First-principles data

Task: estimate the r²SCAN+rVV10 shifted to the HSE06 gap result for CsAcSnS4 in P21/m.
Answer: long-wavelength index of refraction 2.15, optical dielectric constant 4.60, refractive index n (λ = 589 nm) 2.23, Δn (long-wavelength limit) 0.074, birefringence value (Δn) at λ = 589 nm 0.091 and ν_d 18

Q: What does r²SCAN+rVV10 give for Rb4Y3SbS8 in R-3m?
A: The atomic volume is 27 Å³/atom.